First-principles data

| crystal | system | theory | remark | contribution of zirconium 4d atomic orbitals to the molecular orbital holding the excess electron in the relaxed anion [%] | contribution of zirconium 5s atomic orbitals to the molecular orbital holding the excess electron in the relaxed anion [%] | RMS orbital radius of the additional electron in the relaxed negative ion [Å] |
|---|---|---|---|---|---|---|
| gaseous Zr(NMe2)3(OSiH3) | name: tris(dimethylamido)(siloxo)zirconium | ωB97M-V//ωB97X-D3(BJ) | the ion is at best metastable | 77 | 12 | 1.8 |